formula	symmetry	system	method	remark	result
orthorhombic Ba₄RhSbO₈	No. 65	oxygen monovacancy, Wyckoff 4j, x = 0, y = 0.35, z = 0.5	DD-RSH-CAM	further charges may be stable	transition level above valence band (+2/+1) 0.69 eV; transition level below conduction band (+2/+1) 2.68 eV; transition level above valence band (+1/0) 1.01 eV; transition level below conduction band (+1/0) 2.37 eV
monoclinic SrZn₂(AsO₄)₂	No. 14	lithium substitutional on strontium	r2SCAN with HSE06 band edges	-	emission width at 300 K (electron capture at charge 0) 0.70 eV
BaLa2ZnS5	I4/mcm	N on S's site, site 16l at 0.15 0.65 0.36	DD-RSH-CAM	-	transition level above valence band (+3/+2) 0.05 eV; transition level below conduction band (+3/+2) 2.58 eV; transition level above valence band (+2/+1) 0.90 eV; transition level below conduction band (+2/+1) 1.72 eV; transition level above valence band (+1/-1) 1.13 eV; transition level below conduction band (+1/-1) 1.50 eV
matlockite-type neodymium oxide chloride	-	chlorine monovacancy	DD-RSH-CAM	further charges may be stable; 4f levels left out	transition level above valence band (+1/0) 5.70 eV; transition level below conduction band (+1/0) 1.54 eV; transition level above valence band (0/-1) 6.15 eV; transition level below conduction band (0/-1) 1.09 eV
cubic Mn₂VAl(111) slab	No. 225	a half layer of V termination above Mn	r²SCAN	-	work function 3.43 eV
Heusler CuAuZn₂(111) slab	No. 225	a half layer of Cu termination above Zn	r²SCAN	-	tensile surface stress averaged over directions 1.7 N/m
monoclinic Al₂Ge₂O₇	No. 15	oxygen monovacancy, Wyckoff 4e, fractional coordinates (0, 0.67, 0.25), defect formation energy minimized over allowed chemical potentials	r2SCAN with HSE06 band edges	-	formation energy with Fermi level at valence band top (charge +2) -3.87 eV; formation energy with Fermi level at valence band top (charge 0) 0.62 eV; formation energy with Fermi level at valence band top (charge -1) 5.71 eV; formation energy with Fermi level at valence band top (charge -2) 11.50 eV
hexagonal Ba₅As₃(101̄1) slab	No. 193	Ba termination above As	r2SCAN+rVV10	-	surface energy 0.64 J/m²
cubic In₇AlAs₈	No. 216	indium monovacancy, Wyckoff position 4a (0, 0, 0)	r2SCAN+rVV10 with HSE06 band edges	further charges may be stable	unpaired electrons (charge +1) 0.00; unpaired electrons (charge -2) 1; unpaired electrons (charge -3) 0.00
monoclinic Ba₂GdCl₇(001) slab	No. 14	Cl termination above Ba, Cl and Cl, from the bulk band edges	HSE	-	ionization energy 7.50 eV
zinc-blende boron nitride	-	boron monovacancy adjacent to a beryllium substitutional on boron	HSE	Be_B–v_B can rearrange into a lower defect; shallow levels aren't counted	highest stable charge 0 e
orthorhombic CH₁₀AlFN₂O₆P₂	No. 63	sulfur substitutional on nitrogen	HSE	-	transition level above valence band (+1/-1) 4.16 eV; transition level below conduction band (+1/-1) 3.18 eV